First-principles data

IrRb3F6 [No. 12] | r2SCAN + spin-orbit coupling | split-off energy Δso 0.75 eV | spin splitting of the valence band 0.00 meV | coefficient α of the SOC-induced valence-band spin splitting 0.00 eV Å | conduction band spin-splitting energy 0.00 meV | spin-splitting parameter α of the conduction band 0.00 eV Å
scandium(III) sulfide (Sc2S3) [No. 167] | r2SCAN + spin-orbit coupling | split-off energy Δso 0.095 eV | spin splitting of the valence band 0.00 meV | coefficient α of the SOC-induced valence-band spin splitting 0.00 eV Å | conduction band spin-splitting energy 0.00 meV | spin-splitting parameter α of the conduction band 0.00 eV Å
half-Heusler SnPdHf | r2SCAN + spin-orbit coupling | split-off energy Δso 0.001 eV | spin splitting of the valence band 37 meV | conduction band spin-splitting energy 0.00 meV | spin-splitting parameter α of the conduction band 0.06 eV Å
AuCa2P [No. 166] | r2SCAN + spin-orbit coupling | split-off energy Δso 0.11 eV | spin splitting of the valence band 0.00 meV | coefficient α of the SOC-induced valence-band spin splitting 0.00 eV Å | conduction band spin-splitting energy 0.00 meV | spin-splitting parameter α of the conduction band 0.00 eV Å
Cu3LaTe3 [No. 148] | r2SCAN + spin-orbit coupling | split-off energy Δso 0.46 eV | spin splitting of the valence band 0.00 meV | coefficient α of the SOC-induced valence-band spin splitting 0.00 eV Å | conduction band spin-splitting energy 0.00 meV | spin-splitting parameter α of the conduction band 0.00 eV Å
ordered Mg0.4Cd0.2Zn0.4S [No. 119] | r2SCAN + spin-orbit coupling | split-off energy Δso 0.062 eV | spin splitting of the valence band 0.00 meV | conduction band spin-splitting energy 0.00 meV
K2BaGeSe4 [I-42m] | r2SCAN + spin-orbit coupling | split-off energy Δso 0.18 eV | spin splitting of the valence band 0.00 meV | coefficient α of the SOC-induced valence-band spin splitting 0.10 eV Å | conduction band spin-splitting energy 0.00 meV
YHPo [P-6m2] | r2SCAN + spin-orbit coupling | split-off energy Δso 2.02 eV | spin splitting of the valence band 1 meV | coefficient α of the SOC-induced valence-band spin splitting 0.06 eV Å | conduction band spin-splitting energy 0.00 meV
ordered AgIn0.5Al0.5Te2 [No. 82] | r2SCAN + spin-orbit coupling | split-off energy Δso 0.64 eV | spin splitting of the valence band 6 meV | coefficient α of the SOC-induced valence-band spin splitting 0.29 eV Å | conduction band spin-splitting energy 0.00 meV | spin-splitting parameter α of the conduction band 0.05 eV Å
Ac2LaP3 [No. 71] | r2SCAN + spin-orbit coupling | split-off energy Δso 0.19 eV | spin splitting of the valence band 0.00 meV | coefficient α of the SOC-induced valence-band spin splitting 0.00 eV Å | conduction band spin-splitting energy 0.00 meV | spin-splitting parameter α of the conduction band 0.00 eV Å
Ra2LiIO6 [No. 225] | r2SCAN + spin-orbit coupling | split-off energy Δso 0.018 eV | spin splitting of the valence band 0.00 meV | coefficient α of the SOC-induced valence-band spin splitting 0.00 eV Å | conduction band spin-splitting energy 0.00 meV | spin-splitting parameter α of the conduction band 0.00 eV Å
Ga2BaSe4 [No. 97] | r2SCAN + spin-orbit coupling | split-off energy Δso 0.38 eV | spin splitting of the valence band 0.00 meV | conduction band spin-splitting energy 0.00 meV